Computed values

| Crystal | Space group | Theory | Remark | Result |
|---|---|---|---|---|
| cubic LiNiScSi | F-43m, no. 216 | DFT (PBEsol) | - | hole effective mass (harmonic mean over directions) 0.428 m₀; G_VRH 81.78 GPa; modulus of elasticity (Hill average) 199.9 GPa; C11 204.9 GPa; C12 77.40 GPa |
| trigonal Cd6S5Se | P31m, no. 157 | DFT (PBEsol) | - | hole effective mass (harmonic mean over directions) 0.295 m₀; G_VRH 16.89 GPa; modulus of elasticity (Hill average) 46.30 GPa; C11 83.39 GPa; C12 50.85 GPa |
| triclinic ordered LiIn0.5Al0.5SSe | P1, no. 1 | DFT (r2SCAN) | doubtful | hole effective mass (harmonic mean over directions) 0.733 m₀ |
| triclinic AgAlBrCl3 | P1, no. 1 | DFT (PBEsol) | doubtful | hole effective mass (harmonic mean over directions) 2.461 m₀ |
| tetragonal Cd2CuInS4 | I-42m, no. 121 | DFT (PBEsol) | doubtful: the gap is so narrow that the bands may be inverted | hole effective mass (harmonic mean over directions) 0.192 m₀ |
| tetragonal BeCd4SeTe4 | I-4m2, no. 119 | SOGGA | - | hole effective mass (harmonic mean over directions) 0.184 m₀ |
| tetragonal Ca2NaOSb | P4/mmm, no. 123 | DFT (r2SCAN) | - | hole effective mass (harmonic mean over directions) 0.191 m₀ |
| trigonal BaOSeZn | P3m1, no. 156 | mTASK | doubtful | hole effective mass (harmonic mean over directions) 0.458 m₀ |
| Ta2RuNiSn2 | I-42d | r²SCAN+rVV10 | - | hole effective mass (harmonic mean over directions) 0.540 m₀ |
| GaB2P3 | P3m1 | SCAN | doubtful: the gap is so narrow that the bands may be inverted | hole effective mass (harmonic mean over directions) 0.286 m₀ |
| YScGe2O7 | C2 | DFT (r2SCAN) | - | hole effective mass (harmonic mean over directions) 1.891 m₀ |
| Sn2Ge3SiN8 | R3m | DFT (PBEsol) | doubtful | hole effective mass (harmonic mean over directions) 1.435 m₀ |
| tetragonal ordered InP0.5As0.5 | I-42d, no. 122 | AK13 | - | hole effective mass (harmonic mean over directions) 0.245 m₀ |
| CsYW2O8 | P-3m1 | DFT (PBEsol) | doubtful | hole effective mass (harmonic mean over directions) 3.442 m₀ |
| orthorhombic ordered Cs0.5Rb0.25K0.25H | Cmmm, no. 65 | OFR2 | doubtful | hole effective mass (harmonic mean over directions) 0.748 m₀ |
| monoclinic ordered Cd0.5Zn0.5Se0.25S0.75 | C2, no. 5 | TASK | - | hole effective mass (harmonic mean over directions) 0.418 m₀ |